Formula  Space group  Case  Method  Density of states within about 0.4 eV of the Fermi energy [states/eV per atom]
RbOs$_2$O$_6$  Fd$\bar{3}$m  +1.5% axial strain in the [001] direction  GGA-PBE  0.608